Within r2SCAN meta-GGA, Cu1 Ga2 La1 Pd1 (P4/nmm) is found to have an ε_2^inter(3 eV) of 6.4 and an ε_2^inter(5 eV) of 6.8.
Within r2SCAN meta-GGA, In9 La11 Ni4 (Cmmm) is found to have a bulk modulus of 54 GPa.
Within r2SCAN+rVV10, KGaBiH (P3m1) is found to have a density-of-states mass of conduction electrons of 0.042 m_e, a conduction-band effective DOS at 300 K of 2.2e+17 per cm³, an energy difference between the first and second conduction bands of 2.95 eV, a hole effective mass m_h* of 0.34 m_e, a DOS effective mass m*_DOS (holes) of 0.95 m_e and an effective density of states in the valence band at 300 K of 2.3e+19 per cm³.
NbVAl2 (P4/mmm) was studied in r2SCAN meta-GGA, where its nearest-neighbour Al–Al distance equals 2.75 Å and its shortest Nb–V distance equals 2.75 Å.
Within r2SCAN meta-GGA, K2 O7 Si2 Sn2 (P3̄m1) is found to have an electron effective mass in the ab plane of 0.44 m_e and a m_e* along c of 1.2 m_e.
BaSrZrO4 (I4mm) was studied in r2SCAN meta-GGA, where its Sr quadrupolar coupling constant C_Q (absolute value) equals 39.8 MHz, its frequency of the uppermost Sr NQR line equals 6.64 MHz, its V_zz(Zr) equals 0.064 ×10²¹ V/m², its zirconium electric field gradient (EFG) asymmetry parameter equals 0.00, its Zr quadrupolar coupling constant C_Q (absolute value) equals 0.274 MHz and its frequency of the uppermost Zr NQR line equals 0.082 MHz.
Within r2SCAN+rVV10, CsAgPSe3 (P21/c) is found to have a barycentre of the filled part of the Se 4p band referenced to the valence band edge E_v of -2.27 eV.
Hf1 Li1 O5 P1 (C2/c) was studied in HSE06 hybrid DFT, where its computed min. direct gap equals 6.80 eV, its computed energy gap including spin-orbit interaction equals 6.75 eV and its computed direct gap E_g,dir with spin-orbit coupling included equals 6.78 eV.